crystal & symmetry & case & functional & remark & result \\
\hline
LuMo3Fe5Ni4 & Cm & - & GGA-PBE & - & magnetic moment 0.00 μB per atom \\
BaLu₂Zr & P-6m2 & - & TPSS & doubtful: it includes the strain energy of another functional's geometry & formation energy 0.24 eV per atom \\
TiNbSi₂ & R-3m & - & PET-MAD-S 1.6 (machine-learned potential) & - & lowest optical phonon at the zone centre (negative if imaginary) 194.9 cm⁻¹ \\
TiTaCAl & R3m & with the lattice vectors of TiTaCSi & GGA-PBE & - & density of states within about 0.2 eV of the Fermi level 0.357 states/eV per atom; mean Fermi velocity 3.720 10⁵ m/s \\
SnGeBi₄Te₈ & - & two-dimensional structure & GGA-PBEsol & - & electron effective mass 0.10 electron masses \\
MnCoNi₆ & P4/mmm & - & LDA & - & density of states within about 0.2 eV of the Fermi level 1.271 states/eV per atom; spin polarisation near the Fermi level -54.80 %; largest spin moment on one atom 3.022 μB \\
Ca3NAs & Pnma & +1.5% biaxial strain in the (010) plane, other dimensions held & GGA-PBEsol & - & energy relative to the unstrained cell 4.360 meV/atom; mean in-plane stress, positive in tension 2.203 GPa \\
PtZn & P4/mmm & with the lattice vectors of NiZn & rSCAN & - & density of states within about 0.2 eV of the Fermi level 0.173 states/eV per atom; mean Fermi velocity 13.65 10⁵ m/s \\